Computed values

When GaAlBi2 [Aem2] is calculated with MACE-MPA-0 (machine-learned potential), the Voigt–Reuss–Hill shear modulus is 18.15 GPa, the VRH-averaged elastic modulus E is 48.14 GPa, the highest phonon frequency at q = 0 for the cell used in the calculation is 251.2 cm-1, the E − E(I4̄2d ordering) is 0.242 meV atom⁻¹, the Poisson's ratio ν_H in the Hill approximation is 0.326 and the longitudinal wave velocity of the polycrystalline aggregate is 3.285 km/s. We ran PET-OMat-S (machine-learned potential) on ZnCdTe₂ (zinc cadmium telluride) [#115] (uniaxial strain ∥ [110]: +1.5%) and found that its total energy per atom referenced to zero strain is 0.717 meV atom⁻¹ and its σ_uniaxial (tensile > 0) is 0.461 GPa. We ran r2SCAN on intermetallic Ba₄Pd₂Au [#166] and found that its formation energy is -0.56 eV per atom. We ran SevenNet-0 (machine-learned potential) on intermetallic ZrFeRh₄ [#216] and found that its formation energy is -0.22 eV per atom. We ran PBEsol+D3(BJ) on selenium monosulfide (SeS) [#1] (remark: doubtful) and found that its reciprocal of the direction-averaged inverse hole effective mass is 0.784 m0. When intermetallic MoMn₂Ga [#225] is calculated with MACE-MPA-0 (machine-learned potential), the bulk modulus K is 220 GPa. We ran HSE06+D3 on GaAl2Se3 [C2/m] (on the lattice of GaAl2Te3) and found that its theoretical smallest valence-to-conduction band gap at the same k-point is 1.890 eV. When NaRuO₃ (sodium ruthenium oxide) [#14] is calculated with r2SCAN (remark: doubtful: it includes the strain energy of another functional's geometry), the formation energy is -1.30 eV per atom. We ran PBEsol on intermetallic UCoGa [#189] (under biaxial strain of +2.4% in the (0001) plane) and found that its V/N is 16.1 Å3/atom. We ran PBEsol on MgPd₂Si₂ (magnesium palladium silicide) [#63] and found that its formation energy is -0.58 eV per atom. We ran HSE06+D3 on carbon dioxide (CO₂) [#166] (at a pressure of 0.5 GPa) and found that its lattice parameter along the a axis is 5.295 angstrom, its crystallographic density D_x is 1.682 g/cc, its avg. NN distance r_NN is 1.162 angstrom, its shortest bond length from O to its first coordination sphere is 1.162 angstrom and its distance from O to its farthest first-shell neighbor is 1.162 angstrom. Experimentally, CO2 (solid, Pa-3) at ambient pressure has a density of 1.56 g/cm³ (solid). We ran PBEsol on Sr₂NiO₂Cl₂ [#139] (ferromagnetic (110) sheets with alternating magnetization) and found that its density of states within about 0.4 eV of the Fermi energy is 0.572 states/eV per atom, its largest atomic spin magnetic moment is 0.000 μB and its total energy relative to the FM-initialised calculation is 24.36 meV per Ni atom.